Calculated properties

PBEsol on r2SCAN geometries run on IrSi [No. 62], La atom occupying a Si lattice site, element-rich limits at μ_i = μ_i(pure element) or where a vacancy formation energy reaches zero, other compounds neglected (remark: not checked against measurements; may not be converged with the cell's size) finished: defect formation energy of dissolved La, Ir-rich chemical potentials, bulk La reference = 1.79 eV, defect formation energy of dissolved La, Si-rich chemical potentials, bulk La reference = 3.24 eV